near-interfacial H_i defect in an a-La₂O₃/a-SiO₂ stack, amorphous La₂O₃ layer, 5.3 Å away from interface 2, bonded to 1 oxygen when the charge is +1 and to 3 lanthanum when it is -1
functional: TASK
remark: one site in one model; not converged with the cell's size; the same calculation in HSE06 missed its lab check
E_t − E_v (+1/-1), a-La₂O₃: 2.87 eV